DFT results

Fe1 Ga1 Ir2 in #131; r²SCAN; formation energy: -0.34 eV per atom
CaIn3Ge4 in P2/c; r²SCAN; formation energy: -0.18 eV per atom
Ba1 S6 Sb2 Sn1 in #194; r²SCAN; formation energy: -0.76 eV per atom
Co1 Ni1 O4 Y1 in #11; r2SCAN+U; formation energy: -2.15 eV per atom
Ge2 La1 Mn2 in #139; r²SCAN; formation energy: -0.65 eV per atom
Bi2 Ca1 S6 Zr1 in #5; r²SCAN; formation energy: -1.20 eV per atom
Ge2 V1 Zr1 in #63; r²SCAN; formation energy: -0.58 eV per atom
BaCa2O3 in C2/m; r²SCAN; formation energy: -3.02 eV per atom
H3 Pr1 in #12; r²SCAN; formation energy: -0.62 eV per atom
Co3 Fe5 Hf2 Sc2 in #187; r²SCAN; formation energy: -0.24 eV per atom
PrZn3WN5 in P21; r²SCAN; formation energy: -0.61 eV per atom
NiRh4Bi5 in Cmcm; r2SCAN+rVV10; formation energy: -0.15 eV per atom
Hf1 W3 Zr3 in #183; r²SCAN; formation energy: 0.02 eV per atom
GeSi in R-3m; r2SCAN+rVV10; formation energy: 0.01 eV per atom
NbO2F in R-3m; r²SCAN; formation energy: -2.95 eV per atom
Mg4HgO5 in P63/mmc; r2SCAN+rVV10; formation energy: -2.38 eV per atom
MoF6·H2O in #5; r2SCAN+rVV10; formation energy: -2.19 eV per atom
Mn3 N1 in #182; r²SCAN; formation energy: -0.33 eV per atom; vs experiment: Mn3 N1 (phase not stated): formation enthalpy -31.2 kcal/mol (298 K)
As1 Br1 Ni1 Zn1 in #59; r2SCAN+rVV10; formation energy: -0.44 eV per atom
Ti8Co2ZnC8 in I4/mmm; r²SCAN; formation energy: -0.79 eV per atom
Ag1 Ca1 Co1 F6 in #9; r2SCAN+U; formation energy: -2.64 eV per atom
Ba2 O6 Pt1 Si1 in #14; r²SCAN; formation energy: -2.46 eV per atom
Tc2MnB in Cmcm; r²SCAN; formation energy: -0.29 eV per atom
Co1 Mn1 Se3 in #31; r2SCAN+rVV10; formation energy: -0.47 eV per atom
Al2 F1 H1 Mg2 Mn1 O19 P4 V3 in #1; r2SCAN+U; formation energy: -2.56 eV per atom
Nb1 Pd3 Te3 in #193; r2SCAN+rVV10; formation energy: -0.30 eV per atom
Cu2 O6 Ru1 in #1; r²SCAN; formation energy: -0.70 eV per atom
Nb2 O5 Si1 in #2; r²SCAN; formation energy: -2.73 eV per atom
Bi1 Nb1 O6 Re1 in #33; HSE06; formation energy: -1.86 eV per atom
Ag2 O5 Ru1 Sc1 in #107; r²SCAN; formation energy: -1.27 eV per atom
MnIr2O5 in P63/mmc; r2SCAN+U; formation energy: -1.06 eV per atom
Fe2 In1 Th2 in #139; r²SCAN; formation energy: 0.10 eV per atom